First-principles data

fergusonite lutetium orthotantalate (space group No. 15), P-for-O substitution (3-fold site), substitution level 1/16 by r2SCAN → theoretical energy gap between occupied and unoccupied states 0.821 eV
SnSiGe2 (space group Pmc21), (010) surface, 7.1 Å film, hydrogen-capped by r2SCAN → theoretical lowest direct bandgap 0.882 eV
MgZn3Se4 (space group P-43m), neutral Mg vacancy, 32-atom cell by HSE06 → theoretical largest E_g near the Fermi energy 2.389 eV, theoretical energy gap between occupied and unoccupied states 0.000 eV
Y2ZrRh3 (space group No. 164), Sr-for-Y substitution, substitution level 1/12 by r2SCAN → electronic density of states near the Fermi level (within about 0.4 eV) 0.550 states/eV per atom
CaAu2Al (space group No. 62) by PBEsol → volume per atom 19.9 Å³/atom
HgN2(010) surface (space group No. 12), 8.7 Å thick film by HSE03 → E_vac − E_CBM 2.98 eV
ordered Cr3Sn0.25Si0.75 (space group No. 202) by OFR2 (remark: doubtful: it includes the strain energy of another functional's geometry) → formation energy -0.15 eV/atom
aluminium antimonide (AlSb) (space group No. 136), (100) surface, 15.0 Å thick film by HISS+SOC → theoretical E_g 0.88 eV; vs measured: bulk AlSb (sphalerite, F-43m): band gap 1.6 eV (298 K)